Simulation summary

compound, space group, theory, result
PbCeCuSe4, "P21/m, no. 11", r2SCAN meta-GGA, nearest neighbours (Cu–Se) 2.37 Å; nearest neighbours (Pb–Se) 2.91 Å; nearest neighbours (Ce–Se) 2.95 Å
CsNO2, P3121, r2SCAN meta-GGA, nearest neighbours (N–O) 1.26 Å; nearest neighbours (Cs–O) 3.09 Å
Ti5NiRh4, P4/mmm, r2SCAN meta-GGA, nearest neighbours (Ti–Ni) 2.62 Å; nearest neighbours (Ti–Rh) 2.67 Å
Sr3In9Ge2, Immm, r2SCAN meta-GGA, nearest neighbours (In–Ge) 2.81 Å; nearest neighbours (In–In) 2.87 Å; nearest neighbours (Sr–Ge) 3.34 Å; nearest neighbours (Sr–In) 3.57 Å
Er2Te4SO14, "P-1, no. 2", r2SCAN meta-GGA, nearest neighbours (S–O) 1.47 Å; nearest neighbours (Te–O) 1.84 Å; nearest neighbours (Er–O) 2.13 Å
RhPdCuGe, "F-43m, no. 216", r2SCAN meta-GGA, nearest neighbours (Pd–Cu) 2.59 Å; nearest neighbours (Rh–Cu) 2.59 Å; nearest neighbours (Rh–Ge) 2.59 Å
Li3CeU3Se8, R-3m, r2SCAN+rVV10, nearest neighbours (Li–Se) 2.86 Å; nearest neighbours (U–Se) 2.89 Å; nearest neighbours (Ce–Se) 2.94 Å
In3GaSb4, "P-43m, no. 215", r2SCAN+rVV10, nearest neighbours (Ga–Sb) 2.68 Å; nearest neighbours (In–Sb) 2.81 Å